DFT results

compound  space group  system  method  remark  surface energy [J/m²]
(100) CaCuAl surface  Pnma, #62  slab thickness = 7.0 Å  PET-OMat-S (machine-learned potential)  -  0.9
(100) VRuGa surface  I4mm, #107  slab thickness = 10.5 Å  DFT (PBEsol)  -  2.6
TaMoB  Cmcm  (001) surface, 7.9 Å film  SevenNet-0 (machine-learned potential)  -  2.8
(100) AgInGeO4 surface  I-4, #82  slab thickness = 8.1 Å  DFT-LDA  doubtful: it includes the strain energy of another functional's geometry  0.9
Ba2Cu3O5  Cmmm  (100) surface, 5.9 Å film  HSE06 hybrid DFT  doubtful: it includes the strain energy of another functional's geometry  0.6
(010) La2Co2Ge2N surface  C2/m, #12  slab thickness = 7.9 Å  SevenNet-0 (machine-learned potential)  -  1.0
(101) Sr2PdIn2Sn4 surface  I4/mmm, #139  slab thickness = 5.7 Å  DFT (PBEsol)  -  0.6
(110) Au4Al3 surface  I4/mmm, #139  slab thickness = 4.9 Å  HSE06 hybrid DFT  doubtful: it includes the strain energy of another functional's geometry  0.7
(010) RuBiSb surface  P21/c, #14  slab thickness = 13.6 Å  r2SCAN meta-GGA  -  1.0
KCaClBr2  Cmcm  (110) surface, 12.1 Å film  r2SCAN+D3(BJ)-ATM  doubtful: it includes the strain energy of another functional's geometry  0.4
(100) PbSe2 surface  I4/mcm, #140  slab thickness = 9.6 Å  WC  doubtful: it includes the strain energy of another functional's geometry  0.4
Ta2PtPd4  C2/m  (100) surface, 8.9 Å film  r2SCAN+rVV10+SOC  doubtful: it includes the strain energy of another functional's geometry  2.6
(100) CdSeO4 surface  Pmn21, #31  slab thickness = 13.1 Å  LAK  doubtful: it includes the strain energy of another functional's geometry  0.5
(11-20) InAl4AsSb4 surface  R3m, #160  slab thickness = 6.5 Å  SevenNet-l3i5 (machine-learned potential)  -  0.4
(100) Ti2RuB2 surface  P4/mbm, #127  slab thickness = 5.8 Å  mBEEF  doubtful: it includes the strain energy of another functional's geometry  3.6
(101) tetragonal AgTaO3 surface  -  slab thickness = 6.4 Å  DFT (PBEsol)  -  0.7
(11-20) PtPd3 surface  P-6m2, #187  slab thickness = 4.1 Å  DFT (PBEsol)  -  2.1
(100) Fr2AgAuCl6 surface  I4/mmm, #139  slab thickness = 7.2 Å  r2SCAN+rVV10  doubtful: it includes the strain energy of another functional's geometry  0.2
Ta2Nb5  R-3m  (0001) surface, 13.3 Å film  HSE06 hybrid DFT  doubtful: it includes the strain energy of another functional's geometry  2.9
(100) HfCo2Al5 surface  I4/mmm, #139  slab thickness = 5.9 Å  HSE06 hybrid DFT  doubtful: it includes the strain energy of another functional's geometry  2.3
(001) NaAsS2 surface  C2/c, #15  slab thickness = 5.5 Å  HSE12  doubtful: it includes the strain energy of another functional's geometry  0.1
Co3PdNi  Cmcm  (001) surface, 4.0 Å film  DFT (PBEsol)  -  2.1
(100) AlZrTaO6 surface  P42nm, #102  slab thickness = 9.3 Å  MS0  doubtful: it includes the strain energy of another functional's geometry  1.2
(001) SrMg2Rh surface  Cmcm, #63  slab thickness = 12.0 Å  PET-OMAD-S (machine-learned potential)  -  0.8
(001) Nb4SnSe8 surface  F-43m, #216  slab thickness = 5.3 Å  DFT (PBEsol)  -  0.4
(100) Sr2Au2Al surface  Fdd2, #43  slab thickness = 10.8 Å  r2SCAN+D4+SOC  doubtful: it includes the strain energy of another functional's geometry  0.8
Cs2Pt2NiSe4  Fmmm  (110) surface, 8.5 Å film  PET-OMat-S (machine-learned potential)  -  0.6
(11-20) CoPtGe4 surface  R-3m, #166  slab thickness = 4.1 Å  HSE06 hybrid DFT  doubtful: it includes the strain energy of another functional's geometry  1.1
Ni2AuIn  I-4m2  (100) surface, 3.8 Å film  DFT-LDA  doubtful: it includes the strain energy of another functional's geometry  1.9
(100) HfMn2P2 surface  I4/mmm, #139  slab thickness = 7.6 Å  DFT-LDA  doubtful  2.9
(100) RaAgSF surface  P4/nmm, #129  slab thickness = 8.6 Å  HSE06 hybrid DFT  -  0.5
(11-20) PtPdNi2 surface  R-3m, #166  slab thickness = 6.7 Å  SevenNet-0 (machine-learned potential)  -  1.9